{"formula": "cubic Bi2Pd", "sg": "Pa-3", "case": "neutral bismuth antisite on the palladium site, 24-atom cell, Bi-rich", "xc": "GGA-PBEsol", "remark": "doubtful", "formation energy E_f [eV]": 0.94}
{"formula": "triclinic Pd3InAs", "sg": "P1", "case": "neutral vacancy on the indium sublattice (site 1 of 2), 30-atom cell, from the pure elements", "xc": "HSE", "remark": "doubtful: it includes the strain energy of another functional's geometry", "formation energy E_f [eV]": 1.83}